| crystal | symmetry | system | theory | electron affinity [eV] | experimental value |
|---|---|---|---|---|---|
| AlN | Fm-3m | (001) surface, 10.1 Å film | DFT (PBE) | 1.49 | AlN (P63mc): electron affinity 1.9 eV |
| TiSn₂S₆ | C2/m | isolated sheet, layer count 1 | DFT (PBEsol) | 5.86 | - |
| orthorhombic tridymite (silicon(IV) oxide) | C222₁ | (110) slab, thickness t = 13.1 Å | DFT (PBE) | 4.88 | SiO2 (amorphous): electron affinity 0.9 eV (298 K) |
| Sc₂GaN₃ (10-10) | P-3m1 | thickness t = 8.1 Å | DFT (PBEsol) | 3.46 | - |
| InS (indium(II) sulfide) | - | isolated sheet | DFT (PBE) | 4.65 | - |
| ordered GaP₀.₅As₀.₅ (100) | P-4m2 | thickness t = 17.7 Å | DFT (PBEsol) | 4.22 | - |
| YScAlN₃ (11-20) | P3m1 | thickness t = 9.5 Å | DFT-LDA | 2.58 | - |
| cubic strontium difluoride (110) | - | thickness t = 10.2 Å | PBE0@PBE | 0.49 | - |
| Ta2ZnS4 | P-3m1 | sheet, 1 layer | PBE+D3(BJ) | 5.21 | - |
| ordered Hf₀.₂Zr₀.₈O₂ (101) | I4/m | thickness t = 8.5 Å | PBE0@PBE | 1.40 | - |
| ordered Sn₀.₅Ge₀.₅Se | P2₁/m | isolated sheet, layer count 1 | rev-vdW-DF2 | 4.13 | - |
| BiSbTe₃ | Cm | isolated sheet, thickness of 2 layers | PBE+D3(BJ) | 4.31 | - |